{"formula": "trigonal intermetallic Mn2Fe7", "sg": "P-3m1", "xc": "r2SCAN", "free-carrier plasma energy without interband screening [eV]": 5.57, "minimum unscreened ħω_p over polarizations [eV]": 5.49, "first (lowest) plasmon energy [eV]": 6.99, "negative of the ratio of the real to the imaginary part of the permittivity at 633 nm": 0.01, "solar absorptance of an opaque sample [%]": 40, "visible light transmission (VLT) through a 10 nm film [%]": 31}